Crystal	Symmetry	Functional	Remark	Configurational energy (F-43m ordering taken as zero) [meV per atom]
PtMnSb	P-43m, #215	LDA	doubtful: it includes the strain energy of another functional's geometry	226.0
CoScTe	P4/nmm, #129	SevenNet-l3i5 (machine-learned potential)	-	602.3
ScAuGe	P42/mmc	PET-OMat-S (machine-learned potential)	-	292.3
GaCuSi	P4/nmm, #129	revPBE	doubtful: it includes the strain energy of another functional's geometry	-27.42
PtZrSi	P4_222, #93	LDA	doubtful: it includes the strain energy of another functional's geometry	508.2
BaSrHfNbO6	P4/nmm	AM05	doubtful: it includes the strain energy of another functional's geometry	-3.762
LiAuSb	P4222	LDA	doubtful: it includes the strain energy of another functional's geometry	103.7
CsRbMnHgF6	P4/nmm	HSEsol	doubtful: it includes the strain energy of another functional's geometry	-3.077
TaScSrBaO6	P4/nmm, #129	PBEsol	-	-4.431
SnHfSrBaO6	P4_2/mmc, #131	WC	doubtful: it includes the strain energy of another functional's geometry	5.562
lithium zinc nitride	P4/nmm, #129	SCAN	doubtful: it includes the strain energy of another functional's geometry	89.53
AlInSb2	R3m, #160	revTPSS	doubtful: it includes the strain energy of another functional's geometry	-0.007
PbAgPtMn	P4/nmm, #129	SevenNet-0 (machine-learned potential)	-	9.103
CoZrAs	P4_2/mmc, #131	SevenNet-0 (machine-learned potential)	-	245.6
zirconium nitride fluoride	P4_2/mmc, #131	PBEsol	-	280.7
TiRuSrBaO6	P4/nmm, #129	r2SCAN	doubtful: it includes the strain energy of another functional's geometry	13.24
SnTiPbSrO6	P4_2/mmc, #131	LDA	doubtful: it includes the strain energy of another functional's geometry	7.452
PdPtSi	P-43m, #215	RPBE	doubtful: it includes the strain energy of another functional's geometry	9.010
LaPbAlTiO6	P42/mmc	HSE06	doubtful: it includes the strain energy of another functional's geometry	14.85
NbNiSi	P4/nmm	r2SCAN	doubtful: it includes the strain energy of another functional's geometry	338.3
NbZrPbBaO6	P4/nmm, #129	PBE	doubtful: it includes the strain energy of another functional's geometry	2.531
InAgKCsCl6	P4_2/mmc, #131	PBEsol	-	-0.939
AgNaO	P-43m, #215	PBE	doubtful: it includes the strain energy of another functional's geometry	-16.72
SnRbCsI6	P4/nmm, #129	PBE	doubtful: it includes the strain energy of another functional's geometry	-0.482
TlKTeCl6	P4_2/mmc, #131	LDA	-	0.390
PtZrGe	P-43m, #215	vdW-DF	doubtful: it includes the strain energy of another functional's geometry	384.6
CoMnS	P4_2/mmc, #131	SevenNet-l3i5 (machine-learned potential)	-	111.5
NbAlPbLaO6	P4/nmm, #129	optB86b-vdW	doubtful: it includes the strain energy of another functional's geometry	-18.33